DFT results

HgZnS$_2$ (space group Pmn2$_1$) by GGA-PBEsol => Debye temperature Θ$_D$ from the average sound velocity 232.1 K
MgBe2S3 (space group Cc) by r²SCAN => Debye temperature Θ$_D$ from the average sound velocity 563.0 K
WRu2In (space group P4/mmm) by HSE => Debye temperature Θ$_D$ from the average sound velocity 328.1 K
SrSc$_2$ZrO$_6$ (space group P-3m1) by r²SCAN => Debye temperature Θ$_D$ from the average sound velocity 487.8 K